orthorhombic MoRu3Ni2 [Amm2, orthorhombic] was studied in PBEsol, where its electronic DOS in a window of about ±0.2 eV centered on the Fermi energy equals 1.029 states/eV per atom.
hexagonal Y3Rh2NiIn3 [P-62m, hexagonal] was studied in PBEsol (remark: doubtful), where its electronic DOS in a window of about ±0.2 eV centered on the Fermi energy equals 0.571 states/eV per atom.
orthorhombic Mo3Ru3Co2 [Pmm2, orthorhombic] was studied in PBEsol, where its electronic DOS in a window of about ±0.2 eV centered on the Fermi energy equals 1.153 states/eV per atom, its spin polarization around the Fermi energy equals -11.58 % and its maximum local spin moment equals 0.707 μB.
Within LDA, tetragonal Ta4Ni [I4/m, tetragonal] is found to have an electronic DOS in a window of about ±0.2 eV centered on the Fermi energy of 1.081 states/eV per atom.